Computed values

Y2SO6 (space group I-42m, No. 121)
functional: HSE12s
calculated minimum vertical band gap: 7.556 eV

CrF6 (space group R-3, No. 148), under 2 GPa
functional: mBEEF
calculated minimum vertical band gap: 1.955 eV

CoLiC4O4 (space group I-4m2, No. 119)
functional: DD-PBE0
calculated minimum vertical band gap: 5.995 eV

YLaNa2Te4 (space group P2/m, No. 10)
functional: HSE06
calculated minimum vertical band gap: 1.975 eV

CO2 (space group P42/mnm, No. 136), under 6 GPa
functional: PBE0
calculated minimum vertical band gap: 10.06 eV

Ti4Te3SeH4I4 (space group R3m, No. 160)
functional: SCAN+rVV10
calculated minimum vertical band gap: 1.446 eV

SrBa2I6 (space group P-62m, No. 189)
functional: AK13
calculated minimum vertical band gap: 4.666 eV

Rb4SiO4 (space group P-1, No. 2), under uniaxial strain of -3% in the [100] direction, other dimensions fixed
functional: LDA
calculated minimum vertical band gap: 2.659 eV